Simulation summary

Calculations on KLiGeCl4 in P2_1/m with r²SCAN + SOC yield a SOC-corrected r2SCAN band gap of 3.60 eV.

Calculations on Mg2CdTe3 in Cc with r²SCAN + SOC yield a SOC-corrected r2SCAN band gap of 2.19 eV.

With r²SCAN + SOC, we obtain for C12H11BrO4S in P-1 a SOC-corrected r2SCAN band gap of 3.41 eV.

With r²SCAN + SOC, we obtain for BaAlCl5 in C2/c a SOC-corrected r2SCAN band gap of 5.37 eV.

With r²SCAN + SOC, we obtain for Ga2AtBr in C2/m a SOC-corrected r2SCAN band gap of 0.30 eV.

With r²SCAN + SOC, we obtain for NaSb(SO4)2 in C2/m a SOC-corrected r2SCAN band gap of 3.82 eV.

Calculations on NaAlTe2 in I4/mcm with r²SCAN + SOC yield a SOC-corrected r2SCAN band gap of 1.67 eV.

Calculations on C20H5F5 in P-1 with r²SCAN + SOC yield a SOC-corrected r2SCAN band gap of 2.01 eV.

Calculations on C18H15Cl2N3O2 in P-1 with r²SCAN + SOC yield a SOC-corrected r2SCAN band gap of 3.26 eV.

With r²SCAN + SOC, we obtain for C19H18O in C2 a SOC-corrected r2SCAN band gap of 2.74 eV.

Calculations on ScIn3S6 in P21/m with r²SCAN + SOC yield a SOC-corrected r2SCAN band gap of 1.62 eV.

With r²SCAN + SOC, we obtain for silver tetrafluoroaurate in Fddd a SOC-corrected r2SCAN band gap of 1.63 eV.